When the (110) surface of Sn7GeO16 (space group Immm) (ending in 4 O over 4 Sn, from the bulk band edges) is calculated with HSE06, the ionization energy is 9.3 eV.
When Te vacancy in BiGaTe (space group Cm) (site 2a at 0.78 0 0.21) is calculated with HSE06, the transition level above valence band (+2/0) is 0.20 eV, the transition level below conduction band (+2/0) is 1.30 eV, the transition level above valence band (0/-1) is 0.94 eV, the transition level below conduction band (0/-1) is 0.55 eV, the transition level above valence band (-1/-2) is 1.29 eV and the transition level below conduction band (-1/-2) is 0.20 eV.